formula & system & functional & remark & result \\
\hline
FE Hf$_{0.5}$Zr$_{0.5}$O$_2$(111) (Pca2_1) between (111)-oriented rhodium plates with no voltage across them & 6 cation planes thick, ordered alloy, fcc Rh strained to fit the film, abrupt single-domain model, polarization counted from cubic fluorite, with 1 O added for each outermost cation at its top interface, polarized away from the top interface & PBEsol on r²SCAN+rVV10 geometries & not checked against measurements & Φ$_n$(top interface) − Φ$_n$(stoichiometric top interface) 0.62 eV \\
reaction Co(iPr-amd)2(g) + 7/18 (CH3)2NNH2(g) → Co(s) + 17/9 HiPr-amd(g) + 7/18 CH3NCH2(g) + 5/18 CH3CN(g) + 1/3 HCN(g) & HiPr-amd: N,N'-diisopropylacetamidine, iPr-amd: N,N'-diisopropylacetamidinate & r²SCAN+rVV10//rev-vdW-DF2 & this method missed its lab check, putting depositions too far uphill & ZPE-uncorrected reaction energy (electronic energies only) -0.05 eV; free energy of reaction, ΔG$_r$, at 200 °C and a partial pressure of 1 bar for each gas -1.51 eV; free energy of reaction, ΔG$_r$, at 300 °C and a partial pressure of 1 bar for each gas -1.79 eV; free energy of reaction, ΔG$_r$, at 400 °C and a partial pressure of 1 bar for each gas -2.07 eV \\
orthorhombic Hf$_{0.5}$Zr$_{0.5}$O$_2$ film between (001)-oriented tungsten electrodes & W atom (bonded to 1 H at 1.81 Å and 8 W at 2.64 to 3.33 Å; bonded to the added H; in the electrode's outer plane that the polarization points away from) at interstitial H (1.5 Å into the orthorhombic Hf0.5Zr0.5O2 from the electrode's outer plane that the polarization points away from) in a stack & PBEsol ΔSCF on r²SCAN geometries & atoms' shifts narrowly missed their lab check; one small model of the interface & W 4f7/2 CEBE (zero at E$_F$, scale calibrated to one measured line) 30.78 eV; W 4f binding energy shift with respect to the average peak position within the electrode without the defect -0.25 eV; initial-state W 4f CLS vs. the mean electrode-interior line without the defect -0.10 eV; total minus initial-state W 4f core-level shift, both measured from the mean line inside the electrode in the defect-free model -0.15 eV \\
Cl-terminated Si(111) (one Cl per top-layer Si atom) & surface Si atom (bonded to 3 Si, and to C of the adsorbate; 2.0 Å below the adsorbate-free surface's top heavy atom) beside reacted AlMe2(OiPr) (split into C4H10AlClO (with Cl from the slab, with no bond to the surface) and CH3 (on Si)), 0.87 nm⁻² coverage & r²SCAN on r²SCAN+rVV10 geometries & other products may be lower & net Bader charge of the silicon atom in the ground state 1.02 e; q$_{Bader}$(Si) with the core hole (hole charge included) -0.74 e \\